First-principles data

When a silver-on-palladium substitution (Ag<sub>Pd</sub>) in PdPb<sub>2</sub> (#140) (1 out of 8) is calculated with PBE, the density of states N(E) averaged over approximately E<sub>F</sub> ± 0.4 eV is 0.466 states/eV per atom.
When ordered Hf<sub>0.75</sub>Zr<sub>0.25</sub>O<sub>2</sub> (#1) is calculated with MACE-MPA-0+D3(BJ) (machine-learned potential), the isotropic aggregate V<sub>S</sub> is 3.377 km/s and the Debye temperature from elastic constants is 501.1 K.
We ran PBE+D3(BJ) on a chlorine-on-selenium substitution (Cl<sub>Se</sub>) (next to 3 Nb) in NbWSe<sub>4</sub> (#187) (1 out of 16) and found that its density of states N(E) averaged over approximately E<sub>F</sub> ± 0.4 eV is 0.303 states/eV per atom.
When ordered Sn<sub>0.5</sub>Ge<sub>0.5</sub>S(010) (#8) (slab thickness = 5.9 Å) is calculated with PBE, the calculated band gap is 0.68 eV.